Simulation summary

compound  theory  VBO (film relative to the substrate) [eV]  CBO (film relative to the substrate) [eV]
NaBr(100)/GaSb(100), lattice match 2  r2SCAN+rVV10 with HSE06 band edges  -3.43  1.29
SrS(100)/Te(10-10)  r2SCAN+rVV10 with HSE06 band edges  -0.851  2.15
LiCl(100)/NaF(100)  r2SCAN+rVV10 with HSE06 band edges  1.44  0.495
BaF₂(110)/HfGeO₄(112)  r2SCAN+rVV10 with HSE06 band edges  -1.58  1.01